DFT results

VCr2O6 (P42/mnm, No. 136) / LDA+U / largest spin moment on one atom: 2.525 μB
indium monoantimonide, (110) film, ~9 Å thick / DFT (PBEsol) / ionization energy: 4.56 eV
BaLaCuBO5 (P4bm) / DFT (PBE) / density of states within about 0.4 eV of the Fermi level: 0.097 states/eV per atom
HfMoSi2C4 (P3m1, No. 156), W at the Mo position, 1-in-4 replacement / r2SCAN meta-GGA / density of states within about 0.4 eV of the Fermi level: 0.230 states/eV per atom